amorphous InGaZnO4, O atom (bonded to 2 In, 1 Ga and 1 Zn; 3.69 Å from the defect) at an O vacancy holding one H (charge -1; as H on metal; the missing O was bonded to 1 In, 1 Ga and 1 Zn; nearest metals Ga at 1.4 Å, In at 1.7 Å, Zn at 2.2 Å, Zn at 3.3 Å and In at 3.5 Å) / r²SCAN (remark: such values missed their lab check; a learned potential made the glass; metals trap two of the electrons, and in HSE06 such forms are almost never as stable as charge +1) / quadrupole coupling C_Q of ¹⁷O -2.49 MHz / field-gradient asymmetry η 0.69